{"formula": "Ba1 O6 Pb1 Zr2", "sg": "Amm2", "xc": "MACE-MPA-0 (machine-learned potential)", "lowest optical phonon frequency at Γ (imaginary shown as negative) [cm^-1]": -37.04}